Calculated properties

1. initially clean Si(100)-p(2×2) with buckled dimers after adsorption of 1.7 I atoms per nm², surface area of 1.18 nm² per cell: HSE06//r2SCAN+rVV10 (remark: r2SCAN+rVV10 missed its lab check on level shifts) vacuum-referenced VBM of the slab's upper half -5.67 eV, conduction band edge of the slab's upper half on the absolute (vacuum) scale -4.76 eV
2. GaN(10-10) whose top Ga and N atoms carry one OH and one H respectively, after adsorbing 8.1 HF per nm², surface area of 0.99 nm² per cell: HSE06//r2SCAN+rVV10 (remark: a rebuilt layer, which a real surface needn't reach) vacuum-referenced VBM of the slab's upper half -5.90 eV, conduction band edge of the slab's upper half on the absolute (vacuum) scale -2.12 eV
3. hydroxylated α-Al2O3(1-102), with 4.1 terminal OH and 4.1 bridging OH per nm², after adsorbing 4.9 HF per nm², 1.22 nm² cell: HSE06//r2SCAN+rVV10 (remark: the starting surface has a lower form) vacuum-referenced VBM of the slab's upper half -7.87 eV, conduction band edge of the slab's upper half on the absolute (vacuum) scale -1.03 eV
4. initially clean monoclinic ZrO2(-111) with 6.8 O per nm² each replaced by 2 Br, surface area of 1.33 nm² per cell: HSE06//r2SCAN+rVV10 (remark: a rebuilt layer, which a real surface needn't reach) vacuum-referenced VBM of the slab's upper half -7.77 eV, conduction band edge of the slab's upper half on the absolute (vacuum) scale -4.37 eV
5. bare InP(110) following bromine adsorption, 12.2 × 10¹⁴ cm⁻² Br added, surface area of 1.47 nm² per cell: r2SCAN+rVV10 (remark: a rebuilt layer, which a real surface needn't reach; this method missed its lab check on level shifts) vacuum-referenced VBM of the slab's upper half -6.35 eV, conduction band edge of the slab's upper half on the absolute (vacuum) scale -5.02 eV